We ran vdW-DF3-opt2 on GaAl2P2Sb (I-4m2) and found that its conduction-band effective mass is 0.34 m_e.

When Mg2Na2SbP (P4/nmm) (m/n superlattice, m = 2, n = 2) is calculated with TASK, the conduction-band effective mass is 0.34 m_e.

We ran PBEsol on BaCa3BiTe2Br (Immm) (remark: doubtful) and found that its conduction-band effective mass is 0.35 m_e.

We ran rSCAN on cadmium hafnium oxide (Cd2HfO4) (C2/m) and found that its conduction-band effective mass is 0.31 m_e.

We ran LDA on Sn2CdI3Br3 (Cm) and found that its conduction-band effective mass is 0.36 m_e.

We ran r2SCAN on Ga2In3AlAs2P4 (C2) and found that its conduction-band effective mass is 0.10 m_e.

We ran EV93 on intermetallic SrCa2Bi2 (P-3m1) (remark: doubtful) and found that its conduction-band effective mass is 0.14 m_e.

We ran PBEsol on Li2CdSiSeSTe2 (Cm) (remark: doubtful) and found that its conduction-band effective mass is 0.26 m_e.

When intermetallic HfAuGa (F-43m) is calculated with r2SCAN, the conduction-band effective mass is 0.42 m_e.

When lithium thallium iodide (Li3TlI4) (Cmmm) is calculated with LDA, the conduction-band effective mass is 0.30 m_e.

We ran MGGAC on lanthanum yttrium tantalum oxide (LaYTa2O8) (P2) and found that its conduction-band effective mass is 1.71 m_e.

We ran GAM on Lu2Cu2S2TeSe (Cm) (remark: doubtful) and found that its conduction-band effective mass is 1.09 m_e.

We ran PBEsol on strontium calcium magnesium sulfide (SrCaMgS3) (C2/c) (remark: doubtful) and found that its conduction-band effective mass is 0.42 m_e.

We ran TASK on sodium rubidium tantalum sulfide (NaRbTa2S4) (P-3m1) and found that its conduction-band effective mass is 0.34 m_e.

We ran PBEsol on In2Al3GaAs4P2 (Cm) and found that its conduction-band effective mass is 0.07 m_e.

When InSbO3 (R3m) is calculated with r²SCAN+rVV10, the conduction-band effective mass is 0.49 m_e.

When cesium iron fluoride (CsFeF6) (R-3m) is calculated with r2SCAN (remark: doubtful), the conduction-band effective mass is 6.63 m_e.

When indium zinc zirconium nitride (In2ZnZrN4) (Pm) is calculated with revTPSS, the conduction-band effective mass is 0.15 m_e.

When barium platinum tungsten oxide (BaPtWO6) (P312) is calculated with AM05 (remark: doubtful), the conduction-band effective mass is 2.39 m_e.

We ran r²SCAN+D4 on H2InIBr4 (P1) and found that its conduction-band effective mass is 0.72 m_e.

We ran PBEsol on Mg2Zn2SnPbO8 (C2/m) and found that its conduction-band effective mass is 0.23 m_e.

We ran r2SCAN on MgCd5SSe5 (R3) and found that its conduction-band effective mass is 0.13 m_e.

When strontium vanadium oxide (SrV2O6) (C2/m) is calculated with r2SCAN (remark: doubtful), the conduction-band effective mass is 2.08 m_e.

We ran PBEsol on titanium rhodium bismuth arsenide (Ti2Rh2BiAs) (P-4m2) (remark: doubtful) and found that its conduction-band effective mass is 0.67 m_e.

We ran r2SCAN on cadmium aluminum oxide (CdAl2O4) (P-42m) and found that its conduction-band effective mass is 0.37 m_e.

We ran PBEsol on barium strontium gallium oxide (BaSrGa4O8) (F-43m) and found that its conduction-band effective mass is 0.28 m_e.

We ran HLE16 on BaB2GeO6 (R-3) and found that its conduction-band effective mass is 1.26 m_e.

We ran PBEsol on Al4P2AsSb (Pmm2) and found that its conduction-band effective mass is 0.27 m_e.

When intermetallic LiTiPtAl (F-43m) is calculated with r2SCAN, the conduction-band effective mass is 0.72 m_e.

We ran r2SCAN on scandium indium aluminum nitride (Sc3In3AlN7) (R3m) and found that its conduction-band effective mass is 0.51 m_e.

We ran PBEsol on ZnSiPAs (Cc) and found that its conduction-band effective mass is 0.34 m_e.

When CsMg4As3 (P4/mmm) is calculated with r2SCAN, the conduction-band effective mass is 0.36 m_e.